Calculated properties

Compound & Symmetry & Case & Theory & Remark & Surface energy [J m⁻²] \\
\hline
CoHfRhSc(1 1 0) surface & F-43m & slab thickness = 11.2 Å & DFT (r2SCAN) & - & 1.9 \\
ordered GeS$_{0.5}$Te$_{0.5}$(1 0 0) surface & P2$_1$/m & slab thickness = 11.5 Å & hybrid DFT (HSE06) & doubtful: the cells may differ in a second way, such as a distortion that only some of them made, so their differences needn't come from the stated change & 0.0 \\